Simulation summary

At the r2SCAN meta-GGA level, a thin (100)-oriented layer of BeCN2 (thickness ≈ 9 Å, indices referred to the ordered cell, Ge substituted for the outermost C) shows an ionization energy of 4.97 eV. At the r2SCAN+rVV10 level, the point defect Cr_V (6-fold site) in monoclinic V3Mo3B4 in C2, monoclinic (sublattice concentration 1/9) shows a density of states within about 0.4 eV of the Fermi level of 0.444 states/eV per atom. According to MACE-MPA-0 (machine-learned potential), monoclinic Hf3C2O in C2/m, monoclinic has a bulk modulus of 236 GPa. At the HSE06 hybrid DFT level, Sc substituting for Ti in Ti2OF5 in Imm2 (1 in 8) shows a net spin moment of the cell of 3 μB.